Calculated properties

GeBiSb3Te7 in P3m1; r2SCAN; me* 0.14 mₑ
Y2Mg3P4 in P-43m, No. 215, same cell size and shape as Mg3Y2As4; PBE; me* 0.49 mₑ
Mo2W2Se7Te in Pm, No. 6, (100) in-plane biaxial strain of +1.5%, no out-of-plane cell relaxation; GFN1-xTB (tight binding) (remark: doubtful: it relaxed to a cell whose proportions differ from the given one's by over 8%); me* 1.12 mₑ
ordered MgS0.6Se0.4 in R3m, No. 160; PBEsol; me* 0.23 mₑ
AlYN2 in P3m1, No. 156, under biaxial strain of -2.4% in the (0001) plane; PBE; me* 0.34 mₑ
fluorite CdF2 in Fm-3m; vdW-DF-C09; me* 0.36 mₑ [expt.: electron mass 0.4 m_e]
TaYO4 in P21, No. 4; PBEsol; me* 1.39 mₑ
HfZr2Sr3O9 in P-3m1, No. 164, same cell size and shape as Ba3Zr2HfO9; PBE; me* 0.53 mₑ